DFT results

GAM predicts that CdPdInBa (R3m, No. 160) has a heat of formation of -0.26 eV atom⁻¹.